Calculated properties

V2WRe4Al in I4/mmm
functional: r²SCAN
modulus of rigidity: 149 GPa
tensile modulus: 383 GPa

half-Heusler TiCoSb in F-43m
functional: GGA-PBEsol
modulus of rigidity: 82 GPa
tensile modulus: 210 GPa
expt.: Young's modulus = 196 GPa (half-Heusler, polycrystal, spark plasma sintered, PEM)

LuBiO2 in R-3m
functional: r²SCAN
modulus of rigidity: 45 GPa
tensile modulus: 120 GPa

Sb4SiS8 in F-43m
functional: r²SCAN
modulus of rigidity: 3 GPa
tensile modulus: 9 GPa

NiCo3Te8 in P2/m
functional: r²SCAN
modulus of rigidity: 40 GPa
tensile modulus: 100 GPa

Zn13AlO14 in P3
functional: r²SCAN
modulus of rigidity: 43 GPa
tensile modulus: 117 GPa

BaLa2O4 in Fd-3m
functional: r²SCAN+rVV10
modulus of rigidity: 26 GPa
tensile modulus: 73 GPa

ordered AlSb0.5As0.5 in I-42d
functional: r²SCAN+rVV10
modulus of rigidity: 38 GPa
tensile modulus: 95 GPa

LiTaAl2 in P4/mmm
functional: r²SCAN
modulus of rigidity: 70 GPa
tensile modulus: 169 GPa

Mg3V2O8 in Cmce
functional: GGA-PBEsol
modulus of rigidity: 65 GPa
tensile modulus: 163 GPa

AlNbO3 in P-62m
functional: r²SCAN
modulus of rigidity: 112 GPa
tensile modulus: 284 GPa

Th3SnO7 in P4/nmm
functional: r²SCAN
modulus of rigidity: 61 GPa
tensile modulus: 149 GPa